At the ωB97X-D3(BJ) level, the product complex of the gas-phase silylation Ti(CH3)Cl3 + SiH2Cl2 → Ti(SiHCl2)(CH3)Cl2 + HCl (singlet) shows a distance between the Ti and Cl atoms whose bond is broken in the reaction of 2.57 Å, a Mayer bond order (MBO) of the Ti–Cl bond cleaved during the reaction of 0.44, a distance between the H and Si atoms whose bond is broken in the reaction of 2.78 Å, a Mayer bond order (MBO) of the H–Si bond cleaved during the reaction of 0.00, a r_Ti–Si (bond formed during the reaction) of 2.50 Å and a Mayer bond index of the Ti-Si bond that the reaction creates of 0.89.

At the ωB97X-D3(BJ) level, the transition state of the gas-phase insertion Ti(N(CH3)2)2Cl2 + SiCl2 → Ti(N(CH3)2)2(SiCl3)Cl (via the spin-singlet route) shows a r(Ti–Cl) for the bond being broken of 2.38 Å, a Mayer bond order (MBO) of the Ti–Cl bond being broken of 0.71, a bond-forming Ti···Si distance of 2.86 Å, a Ti–Si Mayer bond order (forming bond) of 0.36, a bond-forming Si···Cl distance of 2.51 Å and a Si–Cl Mayer bond order (forming bond) of 0.47.

According to ωB97X-D3(BJ), the transition state for protolytic elimination of HCl from Ti(CH₃)Cl₃ + (CH₃)₃CNH₂ to form Ti((CH₃)₃CNH)(CH₃)Cl₂ in the gas phase (via the spin-singlet route) has a r(Ti–Cl) for the bond being broken of 3.23 Å, a Mayer bond order (MBO) of the Ti–Cl bond being broken of 0.21, a r(H–N) for the bond being broken of 1.42 Å, a Mayer bond order (MBO) of the H–N bond being broken of 0.25, a bond-forming Ti···N distance of 1.94 Å and a Ti–N Mayer bond order (forming bond) of 0.88.

At the ωB97X-D3(BJ) level, the product complex of the gas-phase ligand exchange Ti(N(CH3)2)2Cl2 + Zn(C2H5)2 → Ti(N(CH3)2)2(C2H5)Cl + Zn(C2H5)Cl (singlet) shows a distance between the Ti and Cl atoms whose bond is broken in the reaction of 2.56 Å, a Mayer bond order (MBO) of the Ti–Cl bond cleaved during the reaction of 0.58, a distance between the Zn and C atoms whose bond is broken in the reaction of 4.37 Å, a Mayer bond order (MBO) of the Zn–C bond cleaved during the reaction of 0.00, a r_Ti–C (bond formed during the reaction) of 2.06 Å and a Mayer bond index of the Ti-C bond that the reaction creates of 1.18.